According to transition-state theory on r2SCAN+rVV10, one N2 molecule in amorphous Y2Si2O7 (at one cell's bottleneck, in a ring of 2 Y, 3 Si and 5 O atoms, centred 1.1 Å from the nearest atom of the undisturbed glass, closest contact N to O 2.23 Å) (remark: not checked against measurements; a learned potential made the glass; bonds of the glass change; a lower path may be missing; uncertain by an order of magnitude or more; a real film may be far more permeable) has a log10 of that cell's dilute-gas permeability in mol/(m s Pa) at 25 °C of -75.2, a log10 of that cell's dilute-gas permeability in mol/(m s Pa) at 200 °C of -53.3, a log10 of that cell's dilute-gas permeability in mol/(m s Pa) at 400 °C of -42.2 and a log10 of that cell's dilute-gas permeability in mol/(m s Pa) at 900 °C of -30.8.

At the transition-state theory on r2SCAN+rVV10 level, one Ar atom in amorphous phase of Y2O3 (remark: not checked against measurements; a learned potential made the glass; uncertain by an order of magnitude or more; a real film may be far more permeable; in some cells a lower path may be missing, or the gas only turns or shifts at the saddle, or the barrier is only a lower bound for its path, or one of the path's saddles is unconfirmed, so the barrier may be too low, or what the saddle joins is unconfirmed, or the top is approximate, as no saddle converged) shows a log10 permeability in mol/(m s Pa) at 25 °C (dilute-gas limit, median of 5 cells) of -80.3, a log10 permeability in mol/(m s Pa) at 200 °C (dilute-gas limit, median of 5 cells) of -55.9 and a log10 permeability in mol/(m s Pa) at 400 °C (dilute-gas limit, median of 5 cells) of -43.6.

At the transition-state theory on r2SCAN on r2SCAN+rVV10 geometries level, one Ne atom in amorphous SnO2 (remark: not checked against measurements; a learned potential made the glass; uncertain by an order of magnitude or more; a real film may be far more permeable) shows a log10 permeability in mol/(m s Pa) at 25 °C (dilute-gas limit, median of 5 cells) of -63.1, a log10 permeability in mol/(m s Pa) at 200 °C (dilute-gas limit, median of 5 cells) of -44.9 and a log10 permeability in mol/(m s Pa) at 400 °C (dilute-gas limit, median of 5 cells) of -35.7.

According to transition-state theory on r2SCAN+rVV10, one HF molecule in amorphous phase of As2Se3 (at one supercell's bottleneck, with a closest H–Se contact of 2.04 Å and its centre 2.24 Å from the nearest atom of the empty host) (remark: not checked against measurements; a learned potential made the glass; a lower path may be missing; uncertain by an order of magnitude or more; a real film may be far more permeable) has a log10 of that cell's dilute-gas permeability in mol/(m s Pa) at 200 °C of -18.3 and a log10 of that cell's dilute-gas permeability in mol/(m s Pa) at 400 °C of -17.3.

At the transition-state theory on r2SCAN+rVV10 level, one CO molecule in amorphous phase of GeSe2 (at one supercell's bottleneck, with a closest O–Se contact of 2.93 Å and its centre 1.98 Å from the nearest atom of the empty host) (remark: not checked against measurements; a learned potential made the glass; uncertain by an order of magnitude or more; a real film may be far more permeable) shows a log10 of that cell's dilute-gas permeability in mol/(m s Pa) at 25 °C of -24.9, a log10 of that cell's dilute-gas permeability in mol/(m s Pa) at 200 °C of -21.2 and a log10 of that cell's dilute-gas permeability in mol/(m s Pa) at 400 °C of -19.2.

At the transition-state theory on r2SCAN+rVV10 level, one HF molecule in SiOₓ glass (x = 1.75, simulated as Si40O70) (at one supercell's bottleneck, with a closest H–O contact of 2.05 Å and its centre 2.72 Å from the nearest atom of the empty host) (remark: not checked against measurements; the glass is a bond-switching model; uncertain by an order of magnitude or more; a real film may be far more permeable) shows a log10 of that cell's dilute-gas permeability in mol/(m s Pa) at 200 °C of -11.4, a log10 of that cell's dilute-gas permeability in mol/(m s Pa) at 400 °C of -11.9 and a log10 of that cell's dilute-gas permeability in mol/(m s Pa) at 900 °C of -12.4.